Calculated properties

DFT (r2SCAN) gives a-Al$_{0.61}$Si$_{0.39}$O$_{1.362}$N$_{0.222}$ (remark: a learned potential made the glass) a formation energy of -2.730 eV atom⁻¹. DFT (r2SCAN) gives a-Si$_{0.67}$Al$_{0.33}$O$_{1.076}$N$_{0.506}$ (remark: a learned potential made the glass) a formation energy of -2.302 eV atom⁻¹. r²SCAN+D3 gives a-Ge$_{27}$As$_9$Sb$_{11}$Se$_{53}$ (remark: a learned potential made the glass) a formation energy of -0.136 eV atom⁻¹. DFT (r2SCAN) gives amorphous 80.2SiO$_2$-19.8Al$_2$O$_3$ (mol%) (remark: a learned potential made the glass) a formation energy of -2.947 eV atom⁻¹. DFT (r2SCAN) predicts that amorphous 96.9SiO$_2$·3.1Y$_2$O$_3$ (remark: a learned potential made the glass) has a formation energy of -2.967 eV atom⁻¹. r²SCAN+D3 gives amorphous Ge35Sb20Te45 (remark: a learned potential made the glass) a formation energy of 0.056 eV atom⁻¹. DFT (r2SCAN) predicts that a-Si$_{0.63}$La$_{0.32}$Ti$_{0.05}$O$_{1.018}$N$_{0.548}$ (remark: a learned potential made the glass) has a formation energy of -2.505 eV atom⁻¹. DFT (r2SCAN) predicts that amorphous Si70Ta24Sc6 oxide (remark: a learned potential made the glass) has a formation energy of -2.953 eV atom⁻¹. r²SCAN+D3 predicts that a-Ge$_{29}$Si$_{16}$Sb$_8$Te$_{18.3}$S$_{28.7}$ (remark: a learned potential made the glass) has a formation energy of -0.146 eV atom⁻¹. DFT (r2SCAN) predicts that amorphous 40.8Al$_2$O$_3$-59.2SiO$_2$ (mol%) (remark: a learned potential made the glass) has a formation energy of -3.004 eV atom⁻¹. DFT (r2SCAN) predicts that amorphous Si81Ta19 oxynitride with 28% N (remark: a learned potential made the glass) has a formation energy of -2.282 eV atom⁻¹. DFT (r2SCAN) gives a-Si$_{0.79}$Al$_{0.12}$Ti$_{0.09}$O$_{1.031}$N$_{0.606}$ (remark: a learned potential made the glass) a formation energy of -2.158 eV atom⁻¹. DFT (r2SCAN) predicts that a-Si$_{0.93}$Ti$_{0.07}$O$_{1.381}$N$_{0.413}$ (remark: a learned potential made the glass) has a formation energy of -2.421 eV atom⁻¹. DFT (r2SCAN) gives amorphous 49.4MgO-35.6SiO$_2$-14.9Al$_2$O$_3$ (mol%) (remark: a learned potential made the glass) a formation energy of -2.975 eV atom⁻¹. DFT (r2SCAN) predicts that a-Si$_{0.72}$Sc$_{0.28}$O$_{1.175}$N$_{0.457}$ (remark: a learned potential made the glass) has a formation energy of -2.527 eV atom⁻¹. DFT (r2SCAN) predicts that amorphous 54.3SrO-30.1SiO$_2$-11.6Al$_2$O$_3$-4Y$_2$O$_3$ (mol%) (remark: a learned potential made the glass) has a formation energy of -3.208 eV atom⁻¹.